HoCoSi(101) surface in Pnma / r2SCAN / surface energy σ 1.27 J/m²
Sr2Br3F13(001) surface in P-1 / r2SCAN / surface energy σ 0.17 J/m²
Tl3VSe4 in Pnma, (010) surface / r2SCAN / surface energy σ 0.11 J/m²
Ga5P3Se3 in Pmm2, (132) surface / r²SCAN+rVV10 / surface energy σ 0.84 J/m²
Ag2ZnGeS4(111) surface in P-42m / r2SCAN / surface energy σ 0.47 J/m²
ZnMnS2 in P-4m2, (113) surface / r2SCAN / surface energy σ 0.77 J/m²
BiAsO3(010) surface in P21/c / r²SCAN+D4 / surface energy σ 0.29 J/m²
MgGe(211) surface in P4/mmm / r2SCAN / surface energy σ 0.54 J/m²
ScSbTe(001) surface in P4/nmm / r2SCAN / surface energy σ 0.39 J/m²
LuCu6Ta7O22 in C2, (100) surface / r2SCAN / surface energy σ 0.71 J/m²
FeSeS in Pmn21, (101) surface, no spin / r²SCAN+rVV10 / surface energy σ 1.11 J/m²
HfZr(01-15) surface in R-3m / r²SCAN+D4 / surface energy σ 1.75 J/m²
Hf3O(0001) surface in P-31m / PBEsol / surface energy σ 1.52 J/m²
Mg2HgTe3(001) surface in I-4m2, alternative termination / r²SCAN+rVV10 (remark: may be polar) / surface energy σ 1.13 J/m²
Ti5Sb3(11-20) surface in P63/mcm / r2SCAN (remark: perhaps lowered by a distortion) / surface energy σ 1.15 J/m²
BeGa2O4(312) surface in I-42d / r2SCAN / surface energy σ 1.64 J/m²
Co3PtBe4(110) surface in P4/mmm / r2SCAN / surface energy σ 2.58 J/m²
In3GaO6(21-31) surface in R-3 / r2SCAN / surface energy σ 1.26 J/m²
Mg3ZnInAsSe4(11-23) surface in R3m / r2SCAN / surface energy σ 0.60 J/m²
CsNaV2O6(130) surface in C2/c / r2SCAN / surface energy σ 0.28 J/m²
SrMg2N2(21-30) surface in P63/mmc / r2SCAN / surface energy σ 1.21 J/m²
ZrBeB(10-12) surface in P63/mmc / r2SCAN / surface energy σ 2.45 J/m²
AlTaO4(100) surface in I41md / r2SCAN / surface energy σ 1.06 J/m²
VMn2Co3Ge3(102) surface in Amm2 / r2SCAN / surface energy σ 1.61 J/m²
BaSrO2(100) surface in Fd-3m / r²SCAN+rVV10 / surface energy σ 0.60 J/m²
CsB2PO6 in C2/c, (100) surface / r2SCAN (remark: may be polar) / surface energy σ 1.07 J/m²
Co4PtGa5(001) surface in P4/mmm / r2SCAN / surface energy σ 1.40 J/m²
BeSnP2(112) surface in I-42d / r2SCAN (remark: may be polar) / surface energy σ 1.01 J/m²
double perovskite Sr2TiMoO6(210) surface in Fm-3m / r2SCAN / surface energy σ 1.50 J/m²
CaMg2Bi2(20-21) surface in P-3m1 / r2SCAN / surface energy σ 0.54 J/m²
HfSi2 in Fddd, (001) surface / r2SCAN / surface energy σ 1.93 J/m²
LiCoPd2Be14(10-11) surface in P3m1, NSP calculation / r2SCAN / surface energy σ 2.14 J/m²